We ran r²SCAN on TiAuIn (No. 216) and found that its electron Frohlich coupling is 0.122, its electron polaron binding is 3.1 meV, its electron polaron mass is 0.71 m_e, its hole Frohlich coupling is 0.206, its hole polaron binding is 5.3 meV and its mean longitudinal polar phonon is 26 meV.
When CoAuS2 (No. 166) is calculated with r²SCAN, the electron Frohlich coupling is 0.013, the electron polaron binding is 0.30 meV, the electron polaron mass is 0.52 m_e, the hole Frohlich coupling is 0.018, the hole polaron binding is 0.41 meV and the hole polaron mass is 1.1 m_e.
We ran r²SCAN on Cu2BeSnSe4 (I-4) and found that its electron Frohlich coupling is 0.110, its electron polaron binding is 3.3 meV, its electron polaron mass is 0.10 m_e, its hole Frohlich coupling is 0.308, its hole polaron binding is 9.2 meV and its mean longitudinal polar phonon is 30 meV.
When B1 KI is calculated with r2SCAN+rVV10 and r2SCAN, the electron Frohlich coupling is 2.34, the electron polaron binding is 43 meV, the electron polaron mass is 0.52 m_e, the hole Frohlich coupling is 5.18, the hole polaron binding is 100 meV and the hole polaron mass is 8.9 m_e.